First-principles data

Compound, Symmetry, System, Functional, Result
trigonal In₃GaSe₂S₂, P3m1, -, r2SCAN+D3(BJ), a 3.873 angstrom; cell length c 32.91 angstrom
trigonal Nb₂MoAl₃N₆, P3m1, -, DFT (r2SCAN), a 3.098 angstrom; cell length c 16.80 angstrom
tetragonal Mg₂Ir₅AlB₂, P4/mbm, -, DFT (r2SCAN), a 9.385 angstrom; cell length c 2.921 angstrom
rhombohedral CdZn₄S₂Te₃, R3m, -, hybrid DFT (HSE06), a 4.216 angstrom; cell length c 51.49 angstrom; ρ 5.160 g/cm³; average nearest-neighbor distance 2.492 angstrom; shortest interatomic distance 2.338 angstrom
rhombohedral Nb₃V₈Ru, R3m, -, DFT (r2SCAN), a 5.003 angstrom; cell length c 24.34 angstrom
tetragonal NbMo₂CrN₂, P4mm, -, DFT-PBEsol, a 3.031 angstrom; cell length c 7.566 angstrom; ρ 8.713 g/cm³; average nearest-neighbor distance 2.075 angstrom; ⟨d_NN⟩ for Mo 2.070 angstrom
rhombohedral CsInF₃, R3̄, -, DFT (r2SCAN), a 6.656 angstrom; cell length c 16.18 angstrom
orthorhombic HfMoSi, Pnma, -, DFT (r2SCAN), a 6.932 angstrom; lattice constant b 3.482 angstrom; cell length c 8.172 angstrom
tetragonal BaZn₃Ga₄, P4/mmm, "Pb on the Ga site (Pb_Ga), 1 out of 16", DFT (r2SCAN), a 4.488 angstrom; cell length c 8.201 angstrom; avg. dopant–NN distance (5 neighbors) 2.806 angstrom; volumetric strain based on volume per atom 2.196 %
orthorhombic TiNbMoCo, Imm2, -, DFT (r2SCAN), a 3.211 angstrom; lattice constant b 4.254 angstrom; cell length c 8.781 angstrom; ρ 8.186 g/cm³; average nearest-neighbor distance 2.666 angstrom; shortest interatomic distance 2.665 angstrom
chalcopyrite AgAlS2, I-42d, "Sn substituting for S, 5% Sn", DFT-PBEsol, a 5.657 angstrom; cell length c 10.52 angstrom; avg. dopant–NN distance (4 neighbors) 2.670 angstrom; volumetric strain based on volume per atom 1.595 %
InB3P2As2, Amm2, -, DFT (r2SCAN), a 3.512 angstrom; lattice constant b 7.168 angstrom; cell length c 10.29 angstrom
rutile VO₂, P4₂/mnm, "Pb on the vanadium site (Pb_V), 1 out of 8", DFT (r2SCAN), a 4.557 angstrom; cell length c 2.960 angstrom; avg. dopant–NN distance (6 neighbors) 2.153 angstrom; volumetric strain based on volume per atom 5.351 %
Na3InCl6, R3, "Pb substituting for Na (site 3 of 3), 1 in 9", hybrid DFT (HSE06), a 6.980 angstrom; cell length c 18.95 angstrom; avg. dopant–NN distance (6 neighbors) 2.923 angstrom; volumetric strain based on volume per atom 4.707 %
orthorhombic SnSi₇C₈, Fmm2, "In on the Si site (In_Si) (site 1 of 3), 1 out of 14", DFT (r2SCAN), a 6.286 angstrom; lattice constant b 12.70 angstrom; cell length c 9.032 angstrom; avg. dopant–NN distance (4 neighbors) 2.161 angstrom; volumetric strain based on volume per atom 3.051 %
monoclinic TaW₃S₂Se₆, Pm, -, r2SCAN+D3(BJ), a 5.721 angstrom; lattice constant b 3.303 angstrom; cell length c 12.80 angstrom
rhombohedral Ca₄MgTe₅, R3̄m, -, DFT (r2SCAN), a 4.452 angstrom; cell length c 54.69 angstrom
rhombohedral Sc₂ZnAl₃, R3̄m, "Lu on the Sc site (Lu_Sc), 1 out of 8", DFT (r2SCAN), a 5.356 angstrom; cell length c 12.83 angstrom; avg. dopant–NN distance (16 neighbors) 3.165 angstrom; volumetric strain based on volume per atom 0.830 %
SrNi2Si2N, I4/mmm, "La substituting for Sr, 1 in 5", DFT (r2SCAN), a 3.829 angstrom; cell length c 11.82 angstrom; avg. dopant–NN distance (4 neighbors) 2.673 angstrom; volumetric strain based on volume per atom 0.049 %
tetragonal Ti₂Ag, I4/mmm, "Ir on the Ti site (Ir_Ti), 1 out of 18", DFT-PBEsol, a 2.806 angstrom; cell length c 12.44 angstrom; avg. dopant–NN distance (12 neighbors) 2.812 angstrom; volumetric strain based on volume per atom -1.554 %
tetragonal Sc₄Co₃Ga, P4/mmm, "Zn on the Ga site (Zn_Ga), 1 out of 4", DFT-PBEsol, a 3.112 angstrom; cell length c 12.76 angstrom; avg. dopant–NN distance (14 neighbors) 2.989 angstrom; volumetric strain based on volume per atom -0.227 %
tetragonal TiV₂N, P4/nmm, -, DFT (r2SCAN), a 3.026 angstrom; cell length c 10.20 angstrom; ρ 5.825 g/cm³; average nearest-neighbor distance 2.120 angstrom; mean interatomic distance between titanium and its 5 nearest neighbouring atoms 2.124 angstrom
orthorhombic CsGaP, Immm, -, DFT (r2SCAN), a 3.845 angstrom; lattice constant b 9.643 angstrom; cell length c 10.72 angstrom
InAl3BP5, Cm, -, DFT-PBEsol, a 6.565 angstrom; lattice constant b 3.803 angstrom; cell length c 15.88 angstrom; ρ 3.057 g/cm³; average nearest-neighbor distance 2.268 angstrom; mean interatomic distance between aluminum and its 4 nearest neighbouring atoms 2.347 angstrom